Calculated properties

DFT (r2SCAN) gives the (11-20) surface of Ge2 Mg1 Sr1 Zn2 (P-3m1) (10.7 Å slab) a workfunction of 3.60 eV.

PET-MAD-S 1.6 (machine-learned potential) gives Mo1 Nb2 Si2 Ti3 (C2) a K0 of 147 GPa.

hybrid DFT (HSE06) gives the (0001) surface of Nb2W3Mo4 (P-3m1) (16.6 Å film) a DOS near EF (about ±0.2 eV) of 0.474 states/eV per atom.

DFT (PBEsol) gives a substitutional Sn impurity at the Li site (Sn_Li) in antifluorite lithia (3.12% Sn-doped) a total magnetization of the cell of 0.906 Bohr magnetons and a maximum local spin moment of 0.097 Bohr magnetons.

DFT (r2SCAN) predicts that a substitutional Ag impurity at the Hg site (Ag_Hg) in Hg1 O2 Zn1 (I-42d) (1 out of 8) has an a-axis length of 5.044 Å, a cell parameter along the c axis of 9.009 Å, an average bond length at the dopant site (4 nearest neighbors) of 2.234 Å and a relative variation of the volume per atom of -1.137 %.

DFT (LDA) predicts that Au1 Ca2 In4 Ir1 (Pm) has a calculated band gap of 0.00 eV.

DFT (r2SCAN) gives the (100) surface of Ag1 Pd2 Sr2 (P4/mbm) (7.4 Å slab) a surface energy σ of 0.75 J m⁻².

HSE03 predicts that Nb substituting for Ir (site 1 of 2) in TaIr (Pmma) (1 in 12) has a DOS near EF (about ±0.4 eV) of 0.647 states/eV per atom.

hybrid DFT (HSE06) predicts that Cu1 Na1 Te3 Zr1 (Pnma) has a calculated minimum vertical band gap of 0.720 eV.

hybrid DFT (HSE06) predicts that neutral antisite Ru on the W sublattice (Ru_W) (site 3 of 3) in Ru1 Ta6 W5 (Immm) (24-atom host supercell) has a DOS near EF (about ±0.4 eV) of 0.428 states/eV per atom.

MACE-MPA-0+D3(BJ) (machine-learned potential) predicts that Bi2 O10 Se3 (C2/c) has a ΔHf of -1.19 eV per atom.

PBEsol+DMFT gives Nb2AlC MAX phase (P63/mmc) a largest long-lived d-shell local moment in the paramagnetic state of 0.077 Bohr magnetons, a maximum instantaneous local moment of a d shell of 1.696 Bohr magnetons and a quasiparticle mass enhancement of 1.080.

DFT (PBEsol) gives a substitutional Sr impurity at the Ba site (Sr_Ba) in Ba2 Co1 O7 Si2 (P-421m) (12.5% Sr-doped) a calculated width of the largest electronic gap close to EF of 0.553 eV and a calculated electronic gap between occupied and empty levels of 0.553 eV.

DFT (r2SCAN) predicts that Al1 Ga1 In1 P3 (Cmc21) (remark: doubtful) has an average electron effective mass of 0.22 m₀.

DFT (r2SCAN) gives a neutral Al interstitial in BaAl2S4 (P4/nbm) (28-atom cell, from the pure elements) a ΔEf of 2.97 eV.

DFT (r2SCAN) predicts that a neutral vacancy on the Al sublattice (V_Al) in Al2 Ga2 La1 Y1 (P-3m1) (24-atom host supercell) has a DOS near EF (about ±0.4 eV) of 0.566 states/eV per atom.

r²SCAN+rVV10 gives Co2 Rh7 (P-31m) (remark: not the ground state) a ΔHf of 0.04 eV per atom.

optB88-vdW gives the (100) surface of Y2Au2Bi (P4/mbm) (3.9 Å film) a DOS near EF (about ±0.2 eV) of 0.608 states/eV per atom.

DFT (PBEsol) predicts that MgCd2Hg2Te5 (Imm2) has a ΔHf of -0.37 eV per atom.

vdW-DF gives SrZn2Al5 (Immm) a DOS near EF (about ±0.2 eV) of 0.256 states/eV per atom.

DFT (PBEsol) gives Cl4 Cs1 Cu2 Tl1 (I222) an orientationally averaged effective hole mass (harmonic average) of 2.077 m₀, a GH of 2.85 GPa, a Young's modulus E in the Hill approximation of 7.81 GPa, a polycrystalline Poisson's ratio ν (Hill average) of 0.369 and an aggregate compressional wave velocity VP of 1.798 km s⁻¹.

DFT (PBEsol) gives a neutral Pt self-interstitial (Pt_i) in Ca2 Pd1 Pt3 Si4 (C222) (30-atom host supercell) a DOS near EF (about ±0.4 eV) of 0.414 states/eV per atom.

HISS predicts that the (11-20) surface of LiAgC2 (P-6m2) (3.8 Å film) has a calculated band gap of 4.20 eV.

MACE-MPA-0 (machine-learned potential) gives Ba3 O2 (I41md) a frequency of the lowest Γ-point optical mode (negative values denote imaginary frequencies) of 20.09 cm⁻¹.